Calculated properties

tetragonal Sc-Zr-Zn compound Sc2ZrZn (110) surface (P4/mmm, no. 123), 9.0 Å film by WC (remark: doubtful: it includes the strain energy of another functional's geometry) → surface energy 1.37 J/m²